With DFT (PBE), we obtain for Li₂TiWO₆ (space group #25) (remark: doubtful) a hole mass (harmonic mean over directions) of 1.633 m_e.
With DFT (PBEsol), we obtain for SnSiO₄ (space group #216) (remark: doubtful) a hole mass (harmonic mean over directions) of 2.507 m_e.
Calculations on ZrTi3O8 (space group C222) (+3% uniaxial strain along [001], other dimensions held) with GFN1-xTB (tight binding) (remark: doubtful) yield a hole mass (harmonic mean over directions) of 2.952 m_e.
Calculations on SiCO₄ (space group #5) with DFT (r2SCAN) (remark: doubtful) yield a hole mass (harmonic mean over directions) of 4.051 m_e.